Computed values

formula & space group & case & theory & result \\
\hline
Th3GeSi4 & No. 38 & - & HSE06 hybrid DFT & calculated energy band gap 0.00 eV \\
Ti9VB2Sb6 & No. 149 & O interstitial & GGA-PBEsol & binding energy of a single interstitial O atom 1.72 eV; relaxation volume Ω_rel of an interstitial oxygen atom 12.0 Å³; total magnetic moment of the cell with one extra O atom relative to the pristine cell 0.00 μB \\
CaPbV2O8 & No. 12 & - & r2SCAN+U & B0 60 GPa \\
(011) aragonite-type PrBO3 surface & - & - & r2SCAN meta-GGA & surface formation energy 0.91 J/m2 \\
BeWO4 & F-43m & - & DD-RSH-CAM with spin-orbit coupling & calculated energy band gap 9.43 eV \\
Ag4MoTeO8 & No. 216 & - & r2SCAN meta-GGA & density 6.39 g cm⁻³; cohesive energy 3.95 eV/atom \\
MgInGaF6 & No. 62 & - & r2SCAN meta-GGA & rigidity modulus 34 GPa; Young's modulus (Y) 83 GPa \\
Cs2GaAlTe4 & No. 121 & - & HSE06 hybrid DFT & calculated direct gap Eg^dir 2.48 eV; calculated Eg (with SOC) 1.79 eV \\
ScTaRe3Al & P63mc & - & r2SCAN meta-GGA & formation energy from the elements -0.38 eV/atom \\
Ni9Al6Si10 & R-3m & - & r2SCAN meta-GGA & volume 13.1 Å³/atom \\
Cu3Sb & No. 147 & - & r2SCAN meta-GGA & calculated energy band gap 0.00 eV \\
NbW3 & Cmcm & - & r2SCAN meta-GGA & B0 281 GPa \\